Computed values

When rhombohedral ordered Cs$_{1.5}$Rb$_{2.5}$PbCl$_{6}$ in R32 is calculated with PBE, the ΔE$_{f}$ is -1.79 eV/atom.